When the reaction Ru(tmm)(CO)3* + O* → Ru(tmm)(CO)2* + CO2* on Ru(10-15) (tmm: trimethylenemethane) is calculated with rev-vdW-DF2 (remark: this method missed its lab check; the path may rise further; only an estimate, as no saddle converged), the E_TS − E_IS, with the reactants adsorbed separately as the initial state is 1.15 eV.